| Formula | System | Functional | Remark | Result |
|---|---|---|---|---|
| (0001) surface of β-Si3N4 bearing 6.0 NH2 and 6.0 NH per square nanometer | band of the rock of CH3 bonded to C (mixed with the rock of CH2 bonded to C and N; the 3rd highest in wavenumber of 3 such; 2 modes per cell) at the reacting site after the step N-H* + Hf(NEtMe)4 → N-Hf(NEtMe)3* + HNEtMe, supercell cross-section 1.5 nm² | GGA-PBEsol | not checked against measurements; the product may have lower forms; rough, from few k-points | absolute IR intensity A per cell (E ∥ surface, both directions summed) 10 km/mol |
| surface reaction Al(iPr-amd)I2(ads) → AlI2(ads) + iPr-amd(ads) on CoAl(110) (Al/Co termination) | iPr-amd: N,N'-diisopropylacetamidinate | harmonic transition-state theory on RPBE//rev-vdW-DF2 | an adsorbate has partly split; only an estimate, as no saddle converged; further bonds break past the saddle | base-10 logarithm of the forward reaction rate constant in s⁻¹ at 200 °C -30.4; base-10 logarithm of the forward reaction rate constant in s⁻¹ at 300 °C -23.2; base-10 logarithm of the forward reaction rate constant in s⁻¹ at 400 °C -18.1 |
| pristine Ru(0001) compared to a-SiO2 with a surface OH density of 4.1 per nm² | initial uptake of tricarbonyl(trimethylenemethane)ruthenium after the inhibitor 1,2,4-triazole (100 Pa; a layer with a one-molecule gap in each cell wherever it stays), partial pressure of the precursor: 10 Pa | transition-state theory on r2SCAN+rVV10 (no better than guessing on published processes) | this method missed its lab check on sticking probabilities; first steps on ideal surfaces, not a film's selectivity; one patch of a glass that a learned potential made; the reference surface relaxed to a lower form; the slab has a lower form; this approach missed its lab check on selectivity; uptake on Ru(0001) is rough | log10 of the uptake rate ratio of Ru(0001) to SiO2 at 150 °C 7.6 |
| gaseous Si(O)HMe⁺ | doublet, cation of: hydrido(methyl)oxosilicon | ωB97X-D3(BJ) | the ion is at best metastable | vibrational zero-point energy 1.276 eV; lowest harmonic frequency 74 cm^-1; highest harmonic frequency 3173 cm^-1 |
| aqueous-phase scission of the Si-C linkage by H3PO4 in the Si(OSiH3)3-CH3 cluster representing a low-κ SiCOH dielectric | with 3 extra water molecules treated explicitly, 1 mol L⁻¹ etchant, direct pathway involving no adduct | PBE0-D3(BJ)/SMD//B3LYP-D4 | this method missed its lab check; the change with temperature is unreliable | log10 of the Eyring rate constant per bond (s⁻¹) at 80 °C and 1 M etchant -16.6; log10 of the Eyring rate constant per bond (s⁻¹) at 160 °C and 1 M etchant -13.3 |
| H-transfer step from adsorbed CH3C(C)C(CH3)CHO to the Ru(10-15) surface, CH3C(C)C(CH3)CHO* → CH3C(C)C(CH3)CO* + H* | - | rev-vdW-DF2 | - | carbon-hydrogen distance in the activated complex (bond being broken) 1.58 Å; transition-state imaginary-mode wavenumber with immobile slab atoms, sign dropped 837 cm^-1; q_Bader(ads) at the TS -1.25 e; ZPE correction to Ea,fwd -0.12 eV |
| bond-cleaving attack of water, assisted by H3PO4, on the Si–N bond of the SiON cluster model Si(NHSiH3)(OSiH3)(OH)-NHSiH3 in the aqueous phase | with 3 extra explicit water molecules and 1 M etchant, via an associative route | ωB97M-V/SMD//B3LYP-D4 | this method missed its lab check | free energy of the pre-reaction complex with respect to the isolated reactants at 25 °C 31.0 kJ mol⁻¹; first transition-state free energy referenced to the reactants at infinite separation (silicon–oxygen bond formation, 25 °C) 51.2 kJ mol⁻¹; G(first intermediate, adduct) − G(separated reactants) at 25 °C 38.0 kJ mol⁻¹; ΔG(IM2) relative to isolated reactants (adduct, T = 25 °C) 27.4 kJ mol⁻¹; ΔG(TS3, Si–N cleavage) vs. separated reactants at 25 °C 36.4 kJ mol⁻¹; G(product complex) − G(separated reactants) at 25 °C -29.2 kJ mol⁻¹ |
| Mg + Xe system (two neutral atoms in free space) | state: lowest found, energy reference: free atoms | scalar-relativistic r2SCAN | not checked against measurements | V(r = 1.8 Å) 9.530 eV; V(r = 2 Å) 5.255 eV; V(r = 2.2 Å) 3.002 eV; V(r = 2.4 Å) 1.783 eV; V(r = 2.6 Å) 1.092 eV; V(r = 2.8 Å) 0.682 eV |